Calculated properties

Within HSE06 hybrid DFT, the (100) face of intermetallic SrMgAgSn2 (#119) (13.8 Å thick film) is found to have a vacuum work function of 3.6 eV.
Within GGA-PBEsol, the (11-20) face of barium molybdenum fluoride BaMoF6 (#148) (15.9 Å thick film) is found to have a vacuum work function of 4.4 eV.
The (11-20) surface of Y3C2 (R-3m) (9.0 Å film) was studied in AM05, where its vacuum work function equals 1.9 eV.
The (010) face of intermetallic Rh5Sn (#12) (7.8 Å thick film) was studied in MVS, where its vacuum work function equals 4.9 eV.
Within r2SCAN meta-GGA, the (110) surface of HfTiGe4 (C2/m) (11.8 Å film) is found to have a vacuum work function of 4.4 eV.
A (110) film of Hf3Nb2C3N2 (about 9 Å thick (on the ordered crystal's own axes)) was studied in r2SCAN meta-GGA, where its vacuum work function equals 2.9 eV.
Within r2SCAN+SOC, the (100) face of intermetallic BaScAu (#129) (12.0 Å thick film) is found to have a vacuum work function of 2.5 eV.
Within DFT-LDA, the (10-11) surface of D019 Ti3Sn (P63/mmc) (6.9 Å film) is found to have a vacuum work function of 3.2 eV.